DFT results

| Compound | Symmetry | System | Theory | Result |
|---|---|---|---|---|
| Ca4SbAsO | I4mm, #107 | - | HSE06 hybrid DFT | HSE06 lattice thermal conductivity along the most conductive direction at 300 K 3.95 W/(m·K) |
| NbPd6Au | P4/mmm | (111) surface | r2SCAN meta-GGA | E_vac − EF 4.81 eV |